First-principles data

crystal & space group & system & functional & remark & result \\
\hline
IrNTe & P2_1/c & - & revTPSS & doubtful & hole conductivity effective mass (directional harmonic mean) 0.738 m0 \\
MgRh2S4 & Fd-3m & - & vdW-DF2 & - & hole conductivity effective mass (directional harmonic mean) 2.164 m0; Hill-averaged shear modulus GH 34.52 GPa; modulus of elasticity (Hill average) 91.05 GPa; elastic tensor component C11 117.6 GPa; elastic tensor component C12 66.87 GPa \\
Ti2Pt2InSb & I-42d & (001) biaxial strain, ε = +2.4% & r2SCAN & - & hole conductivity effective mass (directional harmonic mean) 0.743 m0; strain-induced change in total energy 13.71 meV per atom; average in-plane stress (tensile positive) 4.654 GPa \\
higher manganese silicide Mn4Si7 & - & under uniaxial strain of +1.6% in the [001] direction & PBEsol & - & hole conductivity effective mass (directional harmonic mean) 1.987 m0; strain-induced change in total energy 3.203 meV per atom; uniaxial stress σ (positive in tension) 5.466 GPa \\
NaLiGeTeO6 & R3 & keeping the NaLiTiTeO6 lattice & PBEsol & doubtful & hole conductivity effective mass (directional harmonic mean) 4.440 m0 \\
ilmenite ZnSnO3 & - & -3% [0001] uniaxial strain, lateral dimensions fixed & PBEsol+D3 & - & hole conductivity effective mass (directional harmonic mean) 2.326 m0; strain-induced change in total energy 6.633 meV per atom; uniaxial stress σ (positive in tension) -6.791 GPa \\
K2NiF4-type Ca2GeO4 & - & +1.5% biaxial (001) strain at constant perpendicular cell length & LDA & - & hole conductivity effective mass (directional harmonic mean) 1.207 m0; strain-induced change in total energy 5.177 meV per atom; average in-plane stress (tensile positive) 5.041 GPa \\
CaTiPb2O6 & P4mm & (001) biaxial strain, ε = +0.75% & GLLB-SC & - & hole conductivity effective mass (directional harmonic mean) 0.870 m0 \\
Cs4MoS4 & P-43m & - & PBEsol & doubtful: the gap is so narrow that the bands may be inverted & hole conductivity effective mass (directional harmonic mean) 1.670 m0 \\
KNiSbBr2Cl4 & C2 & - & PBEsol & - & hole conductivity effective mass (directional harmonic mean) 3.049 m0; Hill-averaged shear modulus GH 3.38 GPa; modulus of elasticity (Hill average) 9.49 GPa; largest local spin magnetic moment μ_spin 1.437 μ_B; ν (Hill average) 0.403; polycrystalline longitudinal sound velocity 2.527 km/s \\
Ba5BiSbO2 & Cm & - & HSE06 & doubtful & hole conductivity effective mass (directional harmonic mean) 1.376 m0 \\
PtPbH6 & R-3m & - & vdW-DF-cx & - & hole conductivity effective mass (directional harmonic mean) 1.097 m0 \\